DFT results

crystal  space group  system  theory  remark  result
HfGeO4  P-4m2  -  PBE  doubtful  frequency of the lowest Γ-point optical mode (negative values denote imaginary frequencies) 15.43 cm-1; ⟨ε_∞⟩ 5.879; long-wavelength index of refraction (isotropic average) 2.425
Hf2ZrS6  -  sheet, +2% biaxial strain in its plane  PBE  -  hole conductivity effective mass (directional harmonic mean) 0.259 m₀
Sr2TiPbO6  Fm-3m, No. 225  on the lattice of Ba2TiPbO6  HSE06  -  computed bandgap energy 2.9 eV
Ge3Si3N8  C2, No. 5  on the lattice of Zr3Si3N8  HSE06@PBE  -  computed minimum direct band gap 2.660 eV